DFT results

Compound	Symmetry	Functional	Shear modulus [GPa]	Young's modulus [GPa]
V5Sn intermetallic	Cmmm, No. 65	PBEsol	75	197